Computed values

Ir(1,5-cyclooctadiene)* + O* → Ir(cyclo[CCH$_2$CH$_2$CHCHCH$_2$CH$_2$CH])* + OH* on the Ir(100) surface, cod: 1,5-cyclooctadiene; optB88-vdW//rev-vdW-DF2 (remark: this method puts whole depositions too far uphill); reaction energy with each species adsorbed separately -0.08 eV